Calculated properties

Formula  Symmetry  Case  Theory  Remark  Result
BiSbTe3  P2/m, #10  point defect Ca_Sb, chemically ordered alloy  r2SCAN+rVV10  -  Bader charge of the Ca atom (defect charge -1) 1.44 e
hydroxyl-covered monoclinic ZrO2(-111) with a bridging OH density of 4.5 × 10¹⁴ cm⁻²  -  C atom (bonded to 2 C and F, and to Zr of the surface) of intact adsorbed hexafluorobutadiene, adsorbed at a surface density of 0.75 × 10¹⁴ per cm²  HSE06 ΔSCF on r2SCAN+rVV10 geometries  not checked against measurements  core-level C 1s binding-energy shift (relative to C bonded to 2 C and F in gaseous C4F6) -3.64 eV
(101) surface of α-cristobalite SiO2 with 4.9 Q³ silanols/nm²  -  band of the Si-O stretch of O bonded to La and Si (the lower in wavenumber of 2 such; one mode per cell) at the reacting site after the step La-O-H* + Hf(NMe2)4 → La-O-Hf(NMe2)3* + HNMe2 (earlier: LaCp3 binds at O-H and loses Cp as CpH, then H2O replaces the grafted group's Cp with OH, releasing CpH (twice)), in-plane cell area of 1.6 nm²  r2SCAN+rVV10  such values missed their lab check in r2SCAN+rVV10; other bonds also changed, which the equation doesn't show; the product may have lower forms  harmonic wavenumber 996 cm-1; harmonic wavenumber with D in place of H 995 cm-1
amorphous In-Ga-Zn oxide (In:Ga:Zn = 2:3:1)  -  In atom (with a share of the trapped electrons; neighbours O at 2.12, 2.23, 2.36 and 2.37 Å; nearest metal Zn at 2.66 Å; 3.88 Å from the defect) at an O vacancy with one H 6.0 Å away (charge -1; as H on metal; the missing O was bonded to 1 In and 2 Ga; the metals nearest to the vacant site are In at 2.0 Å, Zn at 2.3 Å, Ga at 2.5 Å, Ga at 3.0 Å and In at 3.1 Å)  r2SCAN  a learned potential made the glass; it may ionize in a larger cell; metals trap two of the electrons, and in HSE06 such forms are almost never as stable as charge +1  gain of s electrons in the atom's sphere (relative to the same atom without the defect) 0.24
a-InGaZnO (In:Ga:Zn = 3:1:2)  -  Ga atom (neighbours O at 1.85, 1.87 and 1.89 Å; nearest metal Zn at 2.89 Å; 1.78 Å from the defect) with the most spin in its sphere at an O vacancy with one H 3.6 Å away (charge 0; as H on metal; the missing O was bonded to 3 In and 1 Ga; the metals nearest to the vacant site are Zn at 1.7 Å, Ga at 1.8 Å, In at 2.5 Å, Zn at 2.9 Å and Zn at 3.5 Å)  HSE06 on r2SCAN geometries  a learned potential made the glass; this form is never the stable one in HSE06  net s spin on the atom (in its PAW sphere) 0.085 electrons; net p spin on the atom (in its PAW sphere) 0.097 electrons; net d spin on the atom (in its PAW sphere) 0.013 electrons
ZrAl3 (zirconium trialuminide)  I4/mmm, #139  D0₂₃, shear on the (010) plane in the [100] direction, remaining stress components relaxed to zero  r2SCAN  -  true shear stress (at 21% shear strain) 17.3 GPa; true shear stress (at 24.5% shear strain) 18.0 GPa; true shear stress (at 28% shear strain) 18.1 GPa; true shear stress (at 29.8% shear strain) 17.8 GPa; true shear stress (at 31.5% shear strain) 16.8 GPa
amorphous Ta3N5 network  -  reaction Ta-N + H2 → Ta-H + H-N of one molecule with one Ta-N bond, avg. over 3 typical bond sites  rev-vdW-DF2 on r2SCAN+rVV10 geometries  barely checked against measurements; a learned potential made the glass; probably about 0.2 eV too low, to judge by coupled cluster on molecules; the search is unsure in glasses with a metal; many such bonds gave no path; at some sites the attacked bond doesn't fully break  transition-state energy (relative to the free gas and the empty glass) 1.87 eV
RuSi (ruthenium monosilicide)  Pm-3m, #221  Cu dissolved, chemical-potential range limited by precipitation of the pure elements or by vacancies forming spontaneously, without other compounds as competing phases  PBEsol on r2SCAN geometries  not checked against measurements  equilibrium activation energy of diffusion as an interstitial, from its most stable site (Ru-rich) 6.87 eV; equilibrium activation energy of diffusion as an interstitial, from its most stable site (Si-rich) 5.95 eV